| Compound | Space group | Case | Functional | Remark | Result |
|---|---|---|---|---|---|
| diamond (carbon) | - | substitutional vanadium atom, charge -1, spin 1, about Td symmetry, nucleus: C with 4 C at 1.53 to 1.55 Å, 4.38 Å from the atom with the most spin, mean of 12 alike | r2SCAN on HSE06 geometries | in a test radical the isotropic part was over 25% off the all-electron value | ¹³C isotropic hyperfine parameter a_iso 1.05 MHz; b(¹³C) (where A∥ = a + 2b) 0.22 MHz |
| zincblende gallium arsenide | - | Na_Ga, charge -1, spin 1/2, about C3v symmetry, nucleus: Ga with 4 As at 2.41 to 2.47 Å, 6.71 Å from the atom with the most spin, mean of 3 alike | DD-PBE0 on HSE06 geometries | the isotropic part lacks core polarization | ⁶⁹Ga isotropic hyperfine coupling 0.74 MHz; axial hyperfine coupling constant b of ⁶⁹Ga (with A∥ = a + 2b) 1.76 MHz |
| polar orthorhombic (Pca21) Hf0.5Zr0.5O2 with La on 6.25% of the cation sites and W on 3.12% of the cation sites | - | stress-free, one quasi-random Zr15Hf14La2WO64 cell, uniform polarization reversal with the polar and spacer layers swapping roles | r2SCAN+rVV10 | this method missed its lab check; real films switch at far lower fields | forward intrinsic coercive field (maximum-slope estimate from the switching path) 8.6 MV/cm; Ec (intrinsic, max. path slope, backward) 9.1 MV/cm |
| wurtzite gallium nitride | P63mc, no. 186 | Li_Ga-Mg_Ga associate, charge -1, spin 1, about Cs symmetry, nucleus: Ga with 4 N at 1.92 to 1.96 Å, 5.13 Å from the atom with the most spin | PBEsol on HSE06 geometries | the isotropic part lacks core polarization | ⁶⁹Ga isotropic hyperfine coupling -34.0 MHz; axial hyperfine coupling constant b of ⁶⁹Ga (with A∥ = a + 2b) 1.37 MHz |
| cubic ZnTe (zinc telluride) | F-43m, no. 216 | sulfur on the tellurium sublattice at the Te-core 30° Shockley partial dislocation, b = (1/6)⟨112⟩, line along ⟨110⟩, gliding on (111), most stable core structure found, 17.3 Å of dislocation line per defect | r²SCAN | not checked against measurements | +2/0 charge-state transition energy at the dislocation core, referenced to the bulk valence band edge 0.48 eV |
| tetragonal ZrSiO4 (zirconium silicate) | I41/amd, no. 141 | P_Si-P_Si associate, charge +1, spin 1/2, about Cs symmetry, nucleus: P with 4 O at 1.52 to 1.55 Å, part of the defect, 3.7 Å from the atom with the most spin | r2SCAN on HSE06 geometries | this charge is never the stable one; the isotropic part lacks core polarization | isotropic ³¹P hyperfine coupling constant 6.77 MHz; ³¹P anisotropic hyperfine coupling constant b (A∥ = a + 2b) 4.27 MHz |
| dissociation of adsorbed SiF4 into adsorbed SiF3 and F on Ir(100) | - | - | r2SCAN+rVV10//rev-vdW-DF2 | not checked against measurements | reaction energy relative to isolated adsorbed species, without coadsorbate interactions -0.03 eV |
| chlorinated α-Al2O3(0001) surface holding 5.1 bridging OH and 5.1 terminal Cl per nm² | - | O atom (in C4H10AlO; bonded to C and Al, and to Al of the surface) of the adsorbed product of the step O-H* + AlMe2(OiPr) → O-AlMe(OiPr)* + CH4, adsorbate coverage of 0.73 per nm² | PBEsol ΔSCF on r2SCAN+rVV10 geometries | its lab check passed, but had no case like this; the product may have lower forms | O 1s BE (vs. E_vac of the adsorbate-free surface, one-point calibration to experiment) 538.66 eV; XPS chemical shift of O 1s from the substrate component 0.61 eV |
| gas-phase ion-pair formation e⁻ + SiMe3(NEtMe) → SiMe2(NEtMe)⁺ + CH3⁻ + e⁻ | - | - | CCSD(T)//ωB97X-D3(BJ) | not checked against measurements | reaction threshold energy from thermochemistry at 0 K 9.17 eV |
| MgZn3Se4 | P-43m | interstitial C, an ordered alloy | DD-RSH-CAM | a lower state may be missing; this method missed its lab check | (2+/+) charge transition level above the VBM 0.78 eV; (2+/+) charge transition level below the CBM 2.60 eV; (+/0) charge transition level above the VBM 1.65 eV; donor ionization energy (+/0) 1.72 eV; acceptor ionization energy (0/−) 2.52 eV; (0/−) charge transition level below the CBM 0.85 eV |
| amorphous In-Ga-Zn oxide (In:Ga:Zn = 3:1:2) | - | O atom (bonded to 3 In and 1 Zn; 2.56 Å from the defect) at interstitial H (charge +1; as a hydroxyl; nearest metals Zn at 2.4 Å, In at 2.5 Å, Zn at 2.7 Å, In at 2.8 Å and Ga at 2.8 Å) | HSE06 on r2SCAN geometries | such values missed their lab check; a learned potential made the glass | oxygen-17 quadrupolar coupling C_Q -2.13 MHz |
| Ti2CN | I41/amd | interstitial F, most stable site, F takes a site of N and pushes that atom out, F next to 6 Ti and 2 C and 1 N, one N atom moved from its own site to a site of C, host C displaced off the lattice sites, F taken from HF with release of H2 | RPBE on rescaled r2SCAN geometries | not checked against measurements; the lowest interstitial has a host atom off its site, which may take a high barrier to reach; in the undisturbed crystal it would dissolve less, bind to vacancies much more strongly and perhaps move faster | heat of solution without zero-point correction 3.81 eV; solution energy including r2SCAN zero-point energy 3.76 eV |
| SiI2OCH(CH2N(CH3)2)(CH3) adsorbate on the Ni/Si-terminated NiSi (010) facet (Miller indices for b < a < c) | - | - | rev-vdW-DF2 | the surface itself rearranges | net QTAIM charge on the adsorbate -0.37 e; ΔΦ (after minus before adsorption) at one adsorbate per 1.73 nm² -1.01 eV; upper end of the adsorbate's harmonic vibrational spectrum 3049 cm^-1 |
| product complex (PC) for NbH3Cl2 + H2 → NbH4Cl + HCl (protolysis, gas phase) | - | singlet spin state | ωB97X-D3(BJ) | - | d(Nb–Cl) for the bond broken by the reaction 2.61 Å; MBO(Nb–Cl) for the bond broken during the reaction 0.39; interatomic distance for the H–H bond that undergoes cleavage 2.62 Å; Mayer index for the H–H bond that undergoes scission 0.00; distance between the Nb and H atoms that become bonded in the reaction 1.75 Å; Nb-H Mayer bond order (bond formed by the reaction) 0.97 |
| amorphous In-Ga-Zn-O (In:Ga:Zn = 1:3:6) | - | Zn atom (bonded to 4 O; 3.82 Å from the defect) at interstitial H (charge -1; as a hydroxyl; nearest metals Ga at 2.3 Å, Zn at 2.3 Å, Zn at 2.6 Å, Zn at 2.7 Å and Zn at 2.8 Å) | LAK on r2SCAN geometries | such values missed their lab check; a learned potential made the glass; metals trap two of the electrons, and in HSE06 such forms are almost never as stable as charge +1 | nuclear quadrupole coupling constant C_Q of ⁶⁷Zn -19.2 MHz |
| near-interface V_O, SiO2 on the polar faces of GaN | - | interface 2, GaN (000-1) (N face)/amorphous SiO2, d = 1.4 Å into the SiO2 | TASK | one site in one model; a metastable level in HSE06; the same calculation in HSE06 missed its lab check | Et − Ev (+1/0), GaN 0.87 eV |